Simulation summary

r2SCAN run on Rb₃VO₄ (rubidium orthovanadate) in P2₁3, #198 finished: D_calc = 3.86 g/cm³, signed distance to the hull of all other phases (positive above) = 15 meV atom⁻¹, energy of cohesion = 4.62 eV per atom
r2SCAN run on NiPdCuIn in Pmmm, #47, (011) facet, no spin finished: workfunction = 4.37 eV
r2SCAN run on LiNbO3-type PbZnO3 in R3c, (20-25) surface (remark: may be polar) finished: surface energy σ = 1.35 J/m^2
r2SCAN run on Ga₂ZrSe₄ in P3m1, #156, (011̄6) facet (remark: may be polar) finished: surface energy σ = 0.47 J/m^2
r2SCAN+rVV10 run on MgZn2Cl6 in C2/c finished: D_calc = 2.99 g/cm³, signed distance to the hull of all other phases (positive above) = 24 meV atom⁻¹, energy of cohesion = 3.12 eV per atom
the study of doping limits (r2SCAN+rVV10, against HSE06's band edges) run on Ca₃SnTe₄ in Pm3̄m, #221 finished: E_C − E_F at the n-type doping limit = 0.52 eV
HSE06 run on Zr₃₁RuO₆₄ in P4̄2m, #111 finished: theoretical E_g = 3.44 eV
r2SCAN run on LaUPt2 in Pmmn finished: largest site-resolved magnetic moment = 2.27 Bohr magnetons, saturation magnetic polarisation J_s = 0.00 T, magnitude of the spin polarisation of the Fermi-level density of states = 0.00 %, energy of the lowest non-ferromagnetic order relative to the ferromagnetic state = -49 meV per magnetic atom
r2SCAN+rVV10 run on Cu₃SiTe₄ in I4̄2m, #121 finished: E_form = -0.12 eV per atom
PBEsol run on KZr₂N₃ in I4/mmm, #139 finished: mean atomic volume = 15.5 Å³ per atom
r2SCAN run on La₃O in I4/mmm, #139, no spin finished: mean atomic volume = 27.3 Å³ per atom
r2SCAN run on Fe₆SnSi in P4/mmm, #123 finished: D_calc = 7.91 g/cm³, signed distance to the hull of all other phases (positive above) = 98 meV atom⁻¹, energy of cohesion = 4.51 eV per atom, electronic density of states at the Fermi level N(E_F) = 0.63 per eV per atom
r2SCAN run on KW₄N₆ in Pmm2, #25 finished: net magnetization = 0.00 μ_B/atom
r2SCAN run on Fe₃AlSi₂ in P4/mmm, #123 finished: D_calc = 6.58 g/cm³, signed distance to the hull of all other phases (positive above) = 18 meV atom⁻¹, energy of cohesion = 4.76 eV per atom, electronic density of states at the Fermi level N(E_F) = 0.51 per eV per atom
PBEsol run on Sc₂Hf₂TaSi₃ in Cmcm, #63 finished: D_calc = 8.48 g/cm³, signed distance to the hull of all other phases (positive above) = 106 meV atom⁻¹, electronic density of states at the Fermi level N(E_F) = 0.72 per eV per atom
r2SCAN run on RbBaZrNbO₆ in P4₂/mmc, #131 finished: elastic shear modulus = 110 GPa, Young's modulus E = 272 GPa
HSEsol run on Ca2Ta2O7 in Fd-3m finished: E_form = -3.21 eV per atom
r2SCAN run on Ca3YSn8P8 in R-3m finished: E_form = -0.57 eV per atom
r2SCAN+rVV10 run on RbAc4Sb3S2 in R3m finished: elastic shear modulus = 17 GPa, Young's modulus E = 44 GPa
r2SCAN run on Pd₂Cu in Immm, #71 finished: D_calc = 11.00 g/cm³, signed distance to the hull of all other phases (positive above) = 24 meV atom⁻¹, energy of cohesion = 4.09 eV per atom, electronic density of states at the Fermi level N(E_F) = 1.00 per eV per atom
r2SCAN run on Ca₅ZnO₆ in C2/m, #12 finished: mean atomic volume = 13.1 Å³ per atom
the study of doping limits (r2SCAN+rVV10, against HSE06's band edges) run on Cd₅Te₄S in R3m, #160 finished: E_C − E_F at the n-type doping limit = -0.58 eV, p-type Fermi-level pinning energy above the valence-band maximum = -0.24 eV
r2SCAN run on WMoGaB₂ in Pmmn, #59 finished: D_calc = 11.13 g/cm³, signed distance to the hull of all other phases (positive above) = 32 meV atom⁻¹, energy of cohesion = 6.11 eV per atom, electronic density of states at the Fermi level N(E_F) = 0.21 per eV per atom
HSEsol run on T2-MgAl2C2 in P-3m1 finished: theoretical E_g (direct) = 3.82 eV, D_calc = 3.03 g/cm³, signed distance to the hull of all other phases (positive above) = -21 meV atom⁻¹